Simulation summary

We ran r2SCAN on TaW3 intermetallic (space group P4/mmm, No. 123) and found that its dNN(Ta–W) is 2.77 Å and its shortest W–W distance is 2.77 Å.

We ran r2SCAN on zirconium tantalum carbide (ZrTa3C4) (space group I4/mmm, No. 139) and found that its elastic constant C11 is 678 GPa, its elastic constant C12 is 127 GPa, its elastic constant C13 is 127 GPa, its elastic constant C33 is 687 GPa, its elastic constant C44 is 188 GPa and its elastic constant C66 is 191 GPa.

When Rb2Ce3S6 (space group C2/m) is calculated with r²SCAN+rVV10, the DOS-weighted average of E − EF over occupied S 3p states is -2.49 eV.

We ran r2SCAN on tantalum palladium sulfide (Ta2Pd3S8) (space group Pbam, No. 55) and found that its dNN(Pd–S) is 2.33 Å and its dNN(Ta–S) is 2.43 Å.